First-principles data

| crystal | symmetry | case | theory | remark | result |
|---|---|---|---|---|---|
| corundum (alumina) | - | (Y(Al) + Ga(Al)) complex, -1 charge state, S = 1/2, symmetry close to C1 | r2SCAN on HSE06 geometries | this charge is never the stable one | total spin population on the Al atoms 0.03 electrons; total spin population on the Ga atoms 0.41 electrons; total spin population on the O atoms 0.49 electrons; total spin population on the Y atoms 0.07 electrons |
| tetragonal germanium dioxide | - | (V(O) + Ga(Ge)) complex, charge 0, spin 1/2, about Cs symmetry, nucleus: Ge with 5 O at 1.79 to 1.85 Å, 3.63 Å from the atom with the most spin | r2SCAN on HSE06 geometries | this charge is never the stable one | ⁷³Ge quadrupolar coupling constant -21.7 MHz; net spin within the atom's Voronoi cell 0.063 electrons |
| the reaction PtF6(g) + 3 chd(g) → Pt(s) + 3 C6H6(g) + 6 HF(g) | - | chd: 1,3-cyclohexadiene | ωB97M(2) with measured sublimation enthalpies | the same calculation in ωB97M-V missed its lab check | reaction enthalpy at 298 K -11.53 eV |
| amorphous In-Ga-Zn oxide (In:Ga:Zn = 2:3:1) | - | In atom (with a share of the trapped electrons; neighbours O at 2.14, 2.15 and 2.17 Å; nearest metal Ga at 2.69 Å; 1.69 Å from the defect) at an O vacancy (charge 0; the missing O was bonded to 1 In and 2 Ga; nearest metals Ga at 1.6 Å, In at 1.7 Å, Ga at 2.8 Å, Ga at 3.2 Å and Ga at 3.6 Å) | LAK ΔSCF on r2SCAN geometries | not checked against measurements; a learned potential made the glass; includes a lasting rearrangement of the glass | In 3d core-level shift (CLS) from the mean In binding energy in the pristine film -0.29 eV |
| reactant complex of the gas-phase protolysis MoH2(EtCp)2 + HCl → MoH(EtCp)2Cl + H2 | - | singlet spin state | PBE0-D3(BJ)//ωB97X-D3(BJ) | not checked against measurements | enthalpy relative to the separated reactants at 298 K -40.9 kJ/mol |
| polar orthorhombic (Pca21) ZrO₂ with Sr on 6.25% of the cation sites and compensating vacancies on 3.12% of the O sites | - | (111) film, in-plane biaxial strain -2%, a single quasi-random Zr₃₀Sr₂O₆₂ configuration | r2SCAN+rVV10 | - | average polar distortion amplitude per anion, measured from the fluorite positions 0.267 Å |
| CH₃C(CH)OH(a) → CH₃C(CH)O(a) + H(a) on the Ir(100) facet | - | - | r2SCAN+rVV10//rev-vdW-DF2 | the same calculation in rev-vdW-DF2 missed its lab check | transition-state energy relative to the adsorbed reactant 0.47 eV |
| c-silicon | - | (Niᵢ + Zn(Si)) complex, charge 0, spin 1, about C3v symmetry, nucleus: Si with 4 Si at 2.36 Å, 5.99 Å from the atom with the most spin, mean of 6 alike | DD-PBE0 on HSE06 geometries | the ground state is unsure; the isotropic part lacks core polarization | Fermi-contact hyperfine coupling a for silicon-29 -6.54 MHz; anisotropic HF interaction constant b for ²⁹Si (defined by A∥ = a + 2b) -1.61 MHz |
| NH₂/NH-terminated a-Si₃N₄, reconstructed, then dosed with HCl at 0.9 nm⁻² | - | recoil ejection of SiCl from the surface, 31.97 eV recoil of SiCl as a whole along the outward surface normal, 3 Si-N bonds to the surface, Si 2.31 Å below the highest atom, 1.16 nm² cell, 0 K, single trajectory, departing fragment = kicked atoms plus any ligands still attached, minus any atoms that broke away | r2SCAN molecular dynamics | a learned potential made the glass | magnetic moment within the departing fragment's atomic spheres at 5.5 fs 0.00 μ_B; magnetic moment within the departing fragment's atomic spheres at 11.09 fs 0.00 μ_B; magnetic moment within the departing fragment's atomic spheres at 16.8 fs 0.42 μ_B; magnetic moment within the departing fragment's atomic spheres at 23.55 fs 0.11 μ_B; magnetic moment within the departing fragment's atomic spheres at 30.45 fs 0.00 μ_B; magnetic moment within the departing fragment's atomic spheres at 37.57 fs 0.04 μ_B |
| HZO | P2₁, monoclinic | Ta(Hf), ordered alloy | HSE06 | spin-orbit coupling matters here, and is left out; less sure for a partly filled d or f shell; an unsure finite-size correction; a charge may not be stable; the carriers may be the host's own; the host's gap may be too narrow; this method missed its lab check | charge-state transition level (4-/5-) referenced to the VBM 5.43 eV; charge-state transition level (4-/5-) under the CBM 0.31 eV |
| wurtzite beryllium oxide | P6₃mc, hexagonal | Znᵢ, ground-state configuration along the migration path | r²SCAN | not checked against measurements | lowest principal value of the elastic dipole tensor for q = +2, EF = E_VBM (positive = expansive) 17.0 eV; median eigenvalue of Pij for q = +2 and EF = Ev (positive = lattice expansion) 18.9 eV; most positive principal value of the elastic dipole tensor for charge state +2, Fermi level pinned at the VBM (positive for an expansive defect) 32.2 eV |
| SnS-type monolayer of PbGeSe₂ (Ge and Se above, Pb and Se below) | - | zigzag-polarized form, at the polar phase's lattice | GGA-PBEsol | not checked against measurements | energy relative to the polar phase 54.48 meV per 4-atom cell |